Computed values

free-standing Hf₀.₅Zr₀.₅O₂ slab (parent phase: monoclinic P21/c, orientation: (011), cation layers: 5), alternating Hf/Zr atomic layers, clean surfaces; r2SCAN+rVV10 (remark: the same calculation in HSE06 missed its lab check; the k-mesh can miss a band edge); ionisation energy (from the bulk band edge, face with the higher vacuum level): 6.74 eV; ionisation energy (from the bulk band edge, face with the lower vacuum level): 6.35 eV
Pca2_1 ZrO₂ (010) slab in vacuum (8 cation layers), c-axis polarization, 2 H₂O added to each side of the slab, in-plane cell area 27 Å²; HSE06 on r2SCAN+rVV10 geometries (remark: not checked against measurements; sensitive to the arrangement of H; the k-mesh can miss a band edge); ionisation energy (mean of both faces): 8.00 eV; electron affinity (mean of both faces): 2.42 eV; computed band gap (counting any surface states): 5.57 eV
nonpolar o-phase (Pbcn) HfO₂ (111) film with 3 layers of metal ions and vacuum on both sides, indexed with a = 4.9 Å, b = 5.7 Å, c = 5.2 Å, no adsorbates; HSE06 on r2SCAN+rVV10 geometries (remark: this method missed its lab check; it may have no barrier to the lower form; only metastable; the k-mesh can miss a band edge); ionisation energy (from the bulk band edge, mean of both faces): 8.57 eV